First-principles data

## La2W2O9 (I213)
r²SCAN results
incompressibility: 130 GPa

## SnTa2MoSe3S3 (P3m1)
r²SCAN results
incompressibility: 46 GPa

## CoNi3Si8 (Pm-3m)
r²SCAN results
incompressibility: 177 GPa

## Cr3BO6 (Pnma)
r2SCAN+U results
incompressibility: 219 GPa

## BiSbSe3S (Cm)
r2SCAN+rVV10 results
incompressibility: 30 GPa

## ZnGeAsP (Cc)
r²SCAN results
incompressibility: 77 GPa

## Ti10Ta5C12 (P31m)
r²SCAN results
incompressibility: 250 GPa

## Zr5Ti4 (P6/mmm)
r²SCAN results
incompressibility: 95 GPa